Computed values

We ran DFT (PBEsol) on a substitutional Sn impurity at the In site (Sn_In) in zinc blende indium arsenide (net charge +1 e) and found that its shortest Sn–As distance around Sn (×4) is 2.64 Å.